Simulation summary

crystal; space group; method; remark; E_form [eV/atom]
In4BNP4; Cm; DFT-LDA; doubtful: it includes the strain energy of another functional's geometry; -0.09